With HSE06, we obtain for monoclinic Pb₃GeSSe₃ [Cm] an enthalpy of formation of -0.47 eV/atom.

With r²SCAN, we obtain for tetragonal Pd₂Fe₂Cr [I4/mmm] (under 4.5 GPa pressure) (remark: doubtful) a ΔV/V of -2.932 %.

With r²SCAN, we obtain for trigonal Zn₃MgSe₂Te₂ [P3m1] (biaxially strained by -2.4% in the (0001) plane) a lowest zone-centre optic mode frequency (negative when imaginary) of 30.20 cm⁻¹.

With r²SCAN, we obtain for LaPd3Si [P4mm] a mean atomic volume of 18.8 Å^3/atom.

With HSE06, we obtain for chalcopyrite ZnGeP₂ a lowest zone-centre optic mode frequency (negative when imaginary) of 100.1 cm⁻¹.

Calculations on orthorhombic Zn₃Rh₆NbHf₂ [Immm] with SOGGA11 yield a density of states within about 0.4 eV of the Fermi energy of 0.478 states/eV per atom.

Calculations on rhombohedral NiPt [R3̄m] with GAM yield a lowest zone-centre optic mode frequency (negative when imaginary) of 130.6 cm⁻¹.

Calculations on monoclinic GaCu₂Sr [C2/m] with vdW-DF2 yield an enthalpy of formation of -0.29 eV/atom.

Calculations on NaScS2 [P-3m1] with vdW-DF-C09 yield a mean atomic volume of 20.0 Å^3/atom.

With PBEsol, we obtain for HfAg5 [P4/mmm] (-1% biaxial strain in the (001) plane) a lowest zone-centre optic mode frequency (negative when imaginary) of 56.53 cm⁻¹.

Calculations on hexagonal VHfCS [P6̄m2] with HSE06 yield a density of states within about 0.2 eV of the Fermi energy of 0.325 states/eV per atom.

With r²SCAN+SOC, we obtain for monoclinic Al₃GaN₃P [Cm] a mean atomic volume of 12.9 Å^3/atom.

With HSE06, we obtain for Zr2Ni2Ga [Cmmm] (on the lattice of Ti2Ni2Ga) a calculated band gap of 0.00 eV.

Calculations on monoclinic MoTaHf₂S₄Se₄ [C2/m] with r²SCAN+D3(BJ) (remark: not the ground state) yield a density of states within about 0.4 eV of the Fermi energy of 0.227 states/eV per atom, a degree of spin polarisation around E_F of 28.11 % and a largest local spin magnetic moment μ_spin of 1.952 μB.

Calculations on TlSeS [P21/c] with r²SCAN+D3(BJ) yield an electron band mass of 0.69 m₀.

With r²SCAN, we obtain for monoclinic SnCu [P2₁/m] a mean Cu-site bond distance (CN = 8) of 2.717 angstrom.

With r²SCAN+D3(BJ), we obtain for 1T-SnSe₂ (under 1 GPa pressure) a ΔV/V of -3.335 %.

With r²SCAN+D3(BJ), we obtain for trigonal AlAsSiSe [P3m1] a mean atomic volume of 23.9 Å^3/atom.

Calculations on zinc-blende InSb [F4̄3m] (biaxially strained by +1.5% in the (111) plane) with LDA yield a total energy per atom referenced to zero strain of 4.233 meV per atom and an average in-plane stress (tensile positive) of 1.345 GPa.

With PBEsol, we obtain for CaCu4P2 [R-3m] (-0.5% biaxial strain in the (0001) plane) a density of states within about 0.2 eV of the Fermi energy of 0.217 states/eV per atom, a total energy per atom referenced to zero strain of 0.619 meV per atom and an average in-plane stress (tensile positive) of -1.368 GPa.

With rev-vdW-DF2, we obtain for Sr2Pt2InSi [P4mm] an enthalpy of formation of -0.65 eV/atom.

Calculations on tetragonal PtMn₂Ge [P4/mmm] with SevenNet-0 (machine-learned potential) yield a mean atomic volume of 14.8 Å^3/atom.

With HSE06, we obtain for CdZn5S4Se2 [P3m1] (+3.38% shear strain between [11-20] and [1-100]) an average nearest-neighbor distance ⟨d_NN⟩ of 2.388 angstrom, a smallest first-neighbour distance of cadmium of 2.529 angstrom and a distance from cadmium to the furthest atom in its first coordination sphere of 2.577 angstrom.

Calculations on InAl4Sb5 [Imm2] (+3% biaxial strain in the (001) plane, other dimensions held) with PBEsol yield a total energy per atom referenced to zero strain of 18.25 meV per atom and an average in-plane stress (tensile positive) of 3.029 GPa.